First-principles data

Formula & Space group & Case & Method & Remark & Result \\
\hline
zircon-type bismuth vanadium tetraoxide & - & - & DFT-PBEsol & - & calculated smallest valence-to-conduction band gap at the same k-point 2.607 eV \\
In$_2$GaAs$_3$ & P3m1 & indium-site cadmium (site 1 of 2), 1 in 8 & DFT-PBE & doubtful & ΔE$_{sub}$ 0.73 eV \\
Pd6ZnHg & P-6m2 & neutral Pd vacancy (site 1 of 2), 24-atom cell, from the pure elements & PET-OMat-S (machine-learned potential) & - & energy of formation 0.90 eV \\
TaMo$_2$ (001) surface & Cmcm & 9.0 Å film & DFT-PBEsol & - & average nearest-neighbor distance 2.677 Å; distance between the top and bottom atomic planes of the slab 6.647 Å; minimum atomic pair distance r$_{min}$ 2.648 Å \\
SiGeN$_2$O & P2$_1$ & - & DFT-PBEsol & - & Hill shear modulus 74.50 GPa; VRH-averaged elastic modulus E 177.0 GPa; E$_{mix}$ (ref. Si$_2$N$_2$O and Ge$_2$N$_2$O, both Cmc21) 2.530 meV atom⁻¹ \\
orthorhombic PtSi & Pnma & (010) surface, 3.6 Å film & PET-OMat-S (machine-learned potential) & - & E$_{surf}$ 1.07 J m-2 \\
InGa2Al3P6 & Cm & - & DFT-PBE & doubtful: it includes the strain energy of another functional's geometry & formation energy per atom -0.48 eV per atom \\
ordered In$_{0.75}$Ga$_{0.25}$Se$_{0.75}$S$_{0.25}$ & - & two-dimensional (2D) nanosheet & SCAN & doubtful & conduction band minimum below the vacuum level 4.43 eV \\